Calculated properties

Within DFT-LDA, a lead-for-indium substitution (site 1 of 3) in ordered In0.6Ga0.4As0.2Sb0.8 (R3m) (dopant: Pb, 16.7%) is found to have a density of states within about 0.4 eV of the Fermi level of 0.180 states/eV per atom.
Within HSE06 hybrid DFT, a chlorine-for-oxygen substitution (next to 2 Cr and 2 Mn) in Mn2CrO4 (C2/c) (1-in-16 replacement) is found to have a calculated widest gap near the Fermi level of 1.492 eV, a calculated gap between filled and empty levels of 1.492 eV, a net spin moment of the cell of 9 μB and a largest spin moment on one atom of 4.545 μB.